HfPt₅Al [P4/mmm] by DFT-r2SCAN → worst-axis ρ0λ 37.4 ×10⁻¹⁶ Ω m²
Y5P4Se [Immm] by DFT-r2SCAN → worst-axis ρ0λ 45.0 ×10⁻¹⁶ Ω m²
Y3RuN [Cmcm] by DFT-r2SCAN → worst-axis ρ0λ 83.7 ×10⁻¹⁶ Ω m², spin polarization P of the electric current -1 %
MgAu₃Ge [P1̄] by DFT-r2SCAN → worst-axis ρ0λ 27.8 ×10⁻¹⁶ Ω m²
Au₆InGe₂ [C2/m] by DFT-r2SCAN → worst-axis ρ0λ 24.1 ×10⁻¹⁶ Ω m²
TiTaN2 [P4/mmm] by DFT-r2SCAN → worst-axis ρ0λ 5.05 ×10⁻¹⁶ Ω m²
TaSiSe [P4/nmm] by r2SCAN+rVV10 → worst-axis ρ0λ 85.4 ×10⁻¹⁶ Ω m²
Ti₂CrB₂ [P4/mbm] by DFT-r2SCAN → worst-axis ρ0λ 26.4 ×10⁻¹⁶ Ω m²